Computed values

RPBE-D3//r2SCAN+rVV10 gives HF adsorbed on bare Si(111), with adatoms and rest atoms (2×2) (coverage 0.65 per nm², intact) (remark: the same calculation in r2SCAN+rVV10 missed its lab check; at best metastable, as a reacted form is lower in r2SCAN+rVV10) an E_slab+ads − E_slab − E_ads,free of -0.35 eV.